Calculated properties

HSE06 gives Al4BSb5 (Imm2) (remark: doubtful) a conduction-band effective mass of 0.20 m_0. WC predicts that ScPdP (F-43m) has a conduction-band effective mass of 0.60 m_0.